HSE06 run on Ba7SrTi8O24(100) (space group I4mm), outermost layer Ti8O16, subsurface Ba7SrO8, from the bulk band edges finished: electron affinity (EA) = 4.00 eV
r2SCAN run on Mg3Ga2S6 (space group R3), (11-20) surface, ending in Ga2S3 over S, from the bulk band edges finished: electron affinity (EA) = 4.02 eV